HISS predicts that Al substituting for the Si atom at a dangling-bond site (three O back bonds) near the interface between SiO₂ and the polar faces of 4H-SiC (a-SiO₂, 4.6 Å from interface 1 with the Si-terminated (0001) face of 4H-SiC) (remark: one site in one model; shallow levels aren't counted) has a stable charge state across the 4H-SiC band gap of 0.00 e.